Calculated properties

At the LAK on r2SCAN geometries level, an O atom (bonded to 1 In and 2 Ga; 3.85 Å from the defect) at an O vacancy holding one H (charge -1; as H on metal; the missing O was bonded to 1 In and 2 Ga; nearest metals Ga at 1.6 Å, In at 1.7 Å, Ga at 2.2 Å, Ga at 3.3 Å and In at 3.4 Å) in a-InGaO (In:Ga = 1:5) (remark: such values missed their lab check; a learned potential made the glass; metals trap two of the electrons, and in HSE06 such forms are almost never as stable as charge +1; includes a lasting rearrangement of the glass) shows a quadrupole coupling C_Q of ¹⁷O of 5.10 MHz.